Computed values

DFT-r2SCAN run on Li2GaMnSe4 (P2/m), on the lattice of Li2ScMnSe4 finished: average nearest-neighbor distance = 2.649 Å, ⟨d⟩ from the Ga site to its 6 NNs = 2.619 Å
DFT-PBEsol run on Sb2MoO6 (Aea2) (remark: doubtful) finished: average nearest-neighbor distance = 1.890 Å, a-axis lattice constant = 5.473 Å, unit-cell edge length b = 15.85 Å, c-axis length = 5.721 Å, ⟨d⟩ from the Sb site to its 6 NNs = 2.387 Å
DFT-PBEsol run on Cu4CdAl (C2/m), on the lattice of Cu4ZnAl finished: average nearest-neighbor distance = 2.503 Å, ⟨d⟩ from the Cd site to its 12 NNs = 2.610 Å
DFT-r2SCAN run on Pt2Pd3Si4 (P3m1), on the lattice of Pt2Ni3Si4 finished: average nearest-neighbor distance = 2.324 Å, d_avg (Pd site to first-shell neighbours) = 2.424 Å
HSE06+D3 run on C8H8I4 (P21/c), on the lattice of C8H8Br4 finished: average nearest-neighbor distance = 1.337 Å, d_avg (I site to first-shell neighbours) = 2.078 Å
DFT-r2SCAN run on GeHf4C4Sn (I-4), on the lattice of GeTa4C4Sn finished: average nearest-neighbor distance = 2.142 Å, ⟨d⟩ from the Hf site to its 3 NNs = 2.109 Å
DFT-r2SCAN run on Ir3AgCu4 (Cm), +1% biaxial strain in the (001) plane, other dimensions held finished: average nearest-neighbor distance = 2.607 Å, d_min(Cu–first shell) = 2.604 Å, longest center-to-vertex distance in the Cu coordination polyhedron = 2.838 Å
DFT-r2SCAN run on ScNiCr2O6 (R3), -3.6% uniaxial strain along [11-20], other dimensions held finished: average nearest-neighbor distance = 1.915 Å, d_min(Sc–first shell) = 1.995 Å, longest center-to-vertex distance in the Sc coordination polyhedron = 2.236 Å
DFT-r2SCAN run on Rb2NbBr2I4 (C2/m), +1.5% uniaxial strain along [100], other dimensions held finished: average nearest-neighbor distance = 2.920 Å, d_min(Nb–first shell) = 2.549 Å, longest center-to-vertex distance in the Nb coordination polyhedron = 2.831 Å
DFT-r2SCAN run on ordered Ge0.5Sn0.5Te (P4/mmm), +3% shear strain between [001] and [110] finished: average nearest-neighbor distance = 3.090 Å, d_min(Te–first shell) = 3.090 Å, longest center-to-vertex distance in the Te coordination polyhedron = 3.091 Å
DFT-r2SCAN run on Al4GeSb2Se (I-42m), on the lattice of Ga4GeSb2Se finished: average nearest-neighbor distance = 2.520 Å, ⟨d⟩ from the Al site to its 4 NNs = 2.578 Å
DFT-r2SCAN run on PtCoO2 (R-3m), +2.25% shear strain between [1-100] and [0001] finished: average nearest-neighbor distance = 1.919 Å, d_min(O–first shell) = 1.892 Å, longest center-to-vertex distance in the O coordination polyhedron = 2.000 Å